Computed values

According to HSE06, In₂AsP [No. 115] has a magnetic moment per atom of 0.00 μB per atom.

According to HSE06, LiPa₃O₈ [No. 139] has a magnetic moment per atom of 0.00 μB per atom.

According to HSE06+D3, Ag₂HgSiTe₂Se₂ [No. 5] has a magnetic moment per atom of 0.00 μB per atom.

At the r2SCAN+rVV10 level, Cs₂UO₄ (caesium uranate) [No. 139] shows a magnetic moment per atom of 0.00 μB per atom.